Calculated properties

At the scalar-relativistic LDA level, a pair of neutral Lu and Hg atoms in vacuum (lowest electronic state found, relative to the separate atoms) (remark: not checked against measurements) shows a V(r = 2.8 Å) of -0.718 eV.

According to scalar-relativistic r2SCAN, a pair of neutral Lu and Ta atoms in vacuum (lowest electronic state found, relative to the separate atoms) (remark: not checked against measurements; lacks spin-orbit coupling, which matters here) has a V(r = 1.8 Å) of 3.560 eV, a V(r = 2 Å) of -0.052 eV and a V(r = 2.2 Å) of -1.326 eV.

At the scalar-relativistic r2SCAN level, a pair of neutral Os and Hg atoms in vacuum (lowest electronic state found, relative to the separate atoms) (remark: not checked against measurements) shows a V(r = 0.45 Å) of 7973.0 eV, a V(r = 0.5 Å) of 5539.9 eV, a V(r = 0.6 Å) of 2853.9 eV, a V(r = 0.7 Å) of 1587.4 eV, a V(r = 0.8 Å) of 921.4 eV and a V(r = 0.9 Å) of 552.0 eV.